Computed values

When an isolated sheet of Bi4InSbTe9 (Cm) (2L) is calculated with PBE+D3(BJ), the mean nearest-neighbor separation is 3.038 Å, the thickness excluding van der Waals radii is 17.61 Å and the mean interlayer d-spacing is 10.09 Å.
We ran DFT (PBE) on the (11-20) surface of Cd3HgZnTe5 (R3m) (thickness t = 9.2 Å) and found that its mean nearest-neighbor separation is 2.765 Å, its extent of the slab's atomic coordinates along the surface normal is 7.632 Å and its shortest interatomic distance d_min is 2.623 Å.
When the (101) surface of ThCr2Si2-type BaRh2As2 (I4/mmm) (thickness t = 3.8 Å) is calculated with r2SCAN meta-GGA, the mean nearest-neighbor separation is 2.557 Å, the extent of the slab's atomic coordinates along the surface normal is 2.573 Å and the shortest interatomic distance d_min is 2.361 Å.
We ran DFT (PBE) on the (11-20) surface of HfMoC (P3m1) (6.3 Å film) and found that its mean nearest-neighbor separation is 2.095 Å, its extent of the slab's atomic coordinates along the surface normal is 4.730 Å and its shortest interatomic distance d_min is 1.985 Å.
We ran DFT-LDA on the (100) surface of MoGeSi (Pmn21) (5.0 Å film) and found that its mean nearest-neighbor separation is 2.485 Å, its extent of the slab's atomic coordinates along the surface normal is 3.604 Å and its shortest interatomic distance d_min is 2.444 Å.
We ran DFT (PBE) on the (0001) surface of Y2O3 (R-3c) (thickness t = 10.1 Å) and found that its mean nearest-neighbor separation is 2.174 Å, its extent of the slab's atomic coordinates along the surface normal is 8.703 Å and its shortest interatomic distance d_min is 2.069 Å.
We ran DFT (PBEsol) on the (11-20) surface of PbSnSTe (R3m) (thickness t = 6.5 Å) and found that its mean nearest-neighbor separation is 2.718 Å, its extent of the slab's atomic coordinates along the surface normal is 4.553 Å and its shortest interatomic distance d_min is 2.431 Å.
When the (11-20) surface of HfTaCN (R3m) (thickness t = 9.5 Å) is calculated with DFT (PBEsol), the mean nearest-neighbor separation is 2.144 Å, the extent of the slab's atomic coordinates along the surface normal is 7.967 Å and the shortest interatomic distance d_min is 2.078 Å.
We ran DFT (PBEsol) on the (100) surface of CuSnO2 (P4/nmm) (3.8 Å film) and found that its mean nearest-neighbor separation is 2.003 Å, its extent of the slab's atomic coordinates along the surface normal is 1.933 Å and its shortest interatomic distance d_min is 1.905 Å.
When the (110) surface of Heusler LiPd2Ga (Fm-3m) (8.4 Å film) is calculated with DFT (PBEsol), the mean nearest-neighbor separation is 2.533 Å, the extent of the slab's atomic coordinates along the surface normal is 7.249 Å and the shortest interatomic distance d_min is 2.469 Å.
When the (001) surface of Pt2Mo-type VNi2 (Immm) (thickness t = 7.5 Å) is calculated with DFT (PBEsol), the mean nearest-neighbor separation is 2.458 Å, the extent of the slab's atomic coordinates along the surface normal is 6.154 Å and the shortest interatomic distance d_min is 2.447 Å.
When the (110) surface of damiaoite (PtIn2) (thickness t = 6.8 Å) is calculated with DFT (PBEsol), the mean nearest-neighbor separation is 2.729 Å, the extent of the slab's atomic coordinates along the surface normal is 4.633 Å and the shortest interatomic distance d_min is 2.690 Å.
When the (110) surface of W2Mo5 (C2/m) (4.3 Å film) is calculated with DFT (PBE), the mean nearest-neighbor separation is 2.486 Å, the extent of the slab's atomic coordinates along the surface normal is 3.180 Å and the shortest interatomic distance d_min is 2.466 Å.
We ran PBE+D3(BJ) on an isolated sheet of ZrSnTe4 (P2/m) (layer number N = 1) and found that its mean nearest-neighbor separation is 2.910 Å, its thickness excluding van der Waals radii is 3.606 Å, its a is 3.930 Å and its b lattice parameter is 7.151 Å.
When the (010) surface of AuCuSb (Pmm2) (10.5 Å film) is calculated with DFT (PBEsol), the mean nearest-neighbor separation is 2.642 Å, the extent of the slab's atomic coordinates along the surface normal is 8.443 Å and the shortest interatomic distance d_min is 2.576 Å.
When a film with its surfaces parallel to the (10-11) planes of Li3Al2 (thickness ≈ 11 Å, indexed as {411} in the underlying cubic cell, Cd substituted for the outermost Li) is calculated with DFT (PBEsol), the mean nearest-neighbor separation is 2.712 Å, the thickness excluding van der Waals radii is 10.51 Å and the dNN between a substituted site and the rest of the film is 2.667 Å.